The reaction H* + H* → H2(g) (recombinative desorption) at the two atoms of one dimer (Si-H and Si-H) on strained Si(001)-2x1:H (+1.5% in-plane, negative for compression) (2.44 nm² supercell) was studied in transition-state theory on RPBE//r²SCAN+rVV10 (remark: r2SCAN+rVV10 missed its lab check on barriers), where its log₁₀ of the first-order rate constant for barrier crossing at 400 °C, in s⁻¹ equals -5.1, its log₁₀ of the first-order rate constant for barrier crossing at 600 °C, in s⁻¹ equals -0.8, its log₁₀ of the first-order rate constant for barrier crossing at 800 °C, in s⁻¹ equals 1.9 and its log₁₀ of the first-order rate constant for barrier crossing at 1000 °C, in s⁻¹ equals 3.7.

The reaction Cl* + H* → HCl(g) (recombinative desorption) at neighbouring atoms of two dimers in one row (Si-Cl and Si-H) on Ge(001)-(2×1) with first-layer atoms of Si and all other surface sites capped by H (2.56 nm² supercell) was studied in transition-state theory on HSE06-D3(BJ)//r²SCAN+rVV10 (remark: r2SCAN+rVV10 missed its lab check on barriers; a state with two lone dangling bonds may have a lower, spin-polarized form; the products lie above the transition state; the saddle may be that of another motion), where its log₁₀ of the first-order rate constant for barrier crossing at 300 °C, in s⁻¹ equals -11.5, its log₁₀ of the first-order rate constant for barrier crossing at 400 °C, in s⁻¹ equals -7.8 and its log₁₀ of the first-order rate constant for barrier crossing at 500 °C, in s⁻¹ equals -5.0.